DFT results

- La1 Ni1 S5 Y1 in P-1, No. 2: r2SCAN+rVV10 ΔHf -1.64 eV atom⁻¹
- Ge1 S1 Te1 in P-4, No. 81: r2SCAN+rVV10 ΔHf -0.19 eV atom⁻¹
- Mg2Ta2O5 in R-3: r²SCAN ΔHf -2.78 eV atom⁻¹
- Mg3 O5 Zr1 in C2/m, No. 12, no spin: r²SCAN ΔHf -3.10 eV atom⁻¹
- B1 Co1 O6 W1 in P1, No. 1: r2SCAN+U ΔHf -1.92 eV atom⁻¹
- SrPdSc2O6 in P63/mcm: r²SCAN ΔHf -2.71 eV atom⁻¹
- Nb2Si in I4/mcm: r²SCAN ΔHf -0.63 eV atom⁻¹
- Ga1 Mo1 Sb1 Se5 in P-1, No. 2, no spin: r2SCAN+rVV10 ΔHf -0.56 eV atom⁻¹
- Ag1 Nb1 O5 Ti1 in Cm, No. 8: r²SCAN ΔHf -2.52 eV atom⁻¹
- ZnGaGeN3 in Pna21: r²SCAN ΔHf -0.44 eV atom⁻¹
- Mg1 N8 Sc1 Ti3 V3 in Cm, No. 8: r²SCAN ΔHf -1.63 eV atom⁻¹
- triphosphorus pentanitride in P2₁/c, No. 14: r²SCAN ΔHf -0.32 eV atom⁻¹ [expt.: P3N5 (phase not stated): formation enthalpy = -71.4 kcal/mol (relative to white phosphorus)]
- γ-copper(I) iodide in F-43m, No. 216: r²SCAN ΔHf -0.19 eV atom⁻¹ [expt.: formation enthalpy = -67.8 kJ/mol, or -0.351 eV/atom (298.15 K)]
- orthorhombic perovskite scandium aluminate: r²SCAN ΔHf -3.43 eV atom⁻¹
- Mg1 Mo3 O6 in Cm, No. 8: r²SCAN ΔHf -2.04 eV atom⁻¹
- CuFeRh4O8 in F-43m: r2SCAN+U ΔHf -1.05 eV atom⁻¹